First-principles data

* Mg4Se3Te (Cm), (010) surface, 4.3 Å film: LDA (remark: doubtful: it includes the strain energy of another functional's geometry) specific surface energy 0.48 J m⁻²